Q: What does r2SCAN on r2SCAN+rVV10 geometries give for a Sb atom (in C6H18Cl2GeSbSi2; bonded to Ge and 2 Si) of the adsorbed product of the step O-GeCl3* + Sb(SiMe3)3 → O-GeCl2(Sb(SiMe3)2)* + SiMe3Cl (earlier: GeCl4 binds at O-H and loses Cl as HCl) on α-cristobalite SiO2(101) with 4.9 single silanols per nm² (coverage 0.61 per nm²) (remark: the product may have lower forms)?
A: The Sb Bader charge (ground state) is -0.13 e.